compound & symmetry & method & result \\
\hline
trigonal Ba₃CeNp₂O₉ & P3̄m1 & r2SCAN+U & volume 17.5 Å³/atom \\
monoclinic Mn₂P₄O₁₃ & P2₁/c & r2SCAN+U & volume 12.3 Å³/atom \\
trigonal ordered Sr₀.₂₅Ca₀.₇₅Cu & P3m1 & r2SCAN+rVV10 & elastic constant (C11) 64.6 GPa; elastic constant (C12) 30.2 GPa; elastic constant (C13) 15.9 GPa; elastic constant (C33) 37.2 GPa; elastic constant (C44) 9.1 GPa; elastic constant (C14) 0.2 GPa \\
triclinic Ca(PF₆)F & P1̄ & r2SCAN & electron density of states mass 0.67 m_e; effective density of conduction states at 300 K 1.4e+19 per cm³; distance to the next conduction band 1.04 eV; hole mass 25 m_e; hole density of states mass 23 m_e; effective density of valence states at 300 K 2.8e+21 per cm³ \\
alpha-ZrNCl & Pmmn & r2SCAN with spin–orbit coupling & valence spin splitting 0.00 meV; valence spin splitting coefficient α 0.00 eV Å; conduction spin splitting 0.00 meV; conduction spin splitting coefficient α 0.00 eV Å \\
monoclinic C₁₇H₁₄BFN₂O₂ & P2₁ & r2SCAN+rVV10 shifted to the HSE06 gap & refractive index at long wavelengths 1.91; electronic permittivity 3.64; refractive index at 589 nm 2.11; birefringence at long wavelengths 0.251; birefringence at 589 nm 0.469; onset of direct absorption at 1 per μm 2.72 eV \\
CsPdNpTe3 & P21/m & r2SCAN+rVV10 & net magnetic moment 0.00 μB/atom \\
orthorhombic CsKHfO₃ & Cmcm & r2SCAN & field gradient Vzz (Cs) 11.9 ×10²¹ V/m²; field gradient's asymmetry (Cs) 0.50; quadrupole coupling size (Cs) 0.985 MHz; highest NQR line (Cs) 0.206 MHz; field gradient Vzz (K) -2.10 ×10²¹ V/m²; field gradient's asymmetry (K) 0.71 \\
BaPbP2O7 & Pnma & r2SCAN & volume 15.7 Å³/atom \\
rhombohedral Rb₄NpPu₃S₈ & R3̄m & r2SCAN+rVV10 & effective density of valence states at 300 K 4.3e+19 per cm³; distance to the next valence band of its spin 0.04 eV; distance to the valence top of the other spin 2.00 eV \\
monoclinic Sc₃Hf₂N₄ & C2/m & r2SCAN & electrons per atom (filled shells, Sc 3d) 1.6; band centre from the Fermi level (filled shells, Sc 3d) -3.25 eV; electrons per atom (filled shells, Hf 5d) 2.5; band centre from the Fermi level (filled shells, Hf 5d) -3.31 eV; electrons per atom (filled shells, N 2p) 4.2; band centre from the Fermi level (filled shells, N 2p) -4.58 eV \\
triclinic C₃₀H₂₄Cl₆N₄O₈Zn₂ & P1̄ & r2SCAN+rVV10 & elastic constant (C44) 8.9 GPa; elastic constant (C55) 5.2 GPa; elastic constant (C66) 15.8 GPa; elastic constant (C14) -1.6 GPa; elastic constant (C15) 0.5 GPa; elastic constant (C16) 10.0 GPa \\